Computed values

crystal & functional & remark & longest F-P bond length within the adsorbate [Å] & Mo-N bond length within the adsorbate [Å] \\
\hline
Mo(NH₂)(PF₃)₄ bound to the (001) face of β-Mo₂N terminated by both molybdenum and nitrogen & rev-vdW-DF2 & some starts fell apart, so it may be short-lived & 1.79 & 2.23 \\